{"compound": "Sr2Ti3O8", "space_group": "#12", "method": "derived from the RPA on formation and cohesion (on PBEsol's orbitals)", "formation energy per oxygen atom in the random phase approximation [eV]": -5.29}
{"compound": "cubic BaZrO3", "space_group": "#221", "method": "derived from the RPA on formation and cohesion (on PBEsol's orbitals)", "formation energy per oxygen atom in the random phase approximation [eV]": -5.91}
{"compound": "Ba3Ti2O7", "space_group": "Fmm2", "method": "derived from the RPA on formation and cohesion (on PBEsol's orbitals)", "formation energy per oxygen atom in the random phase approximation [eV]": -5.60}
{"compound": "double perovskite Ba2YNbO6", "method": "derived from the RPA on formation and cohesion (on PBEsol's orbitals)", "formation energy per oxygen atom in the random phase approximation [eV]": -5.57}
{"compound": "La2ScGaO6", "space_group": "R-3", "method": "derived from the RPA on formation and cohesion (on PBEsol's orbitals)", "formation energy per oxygen atom in the random phase approximation [eV]": -5.54}
{"compound": "Sr2CeO4", "space_group": "#55", "method": "derived from the RPA on formation and cohesion (on PBEsol's orbitals)", "formation energy per oxygen atom in the random phase approximation [eV]": -5.76}
{"compound": "La2CeO5", "space_group": "C2/c", "method": "derived from the RPA on formation and cohesion (on PBEsol's orbitals)", "formation energy per oxygen atom in the random phase approximation [eV]": -5.66}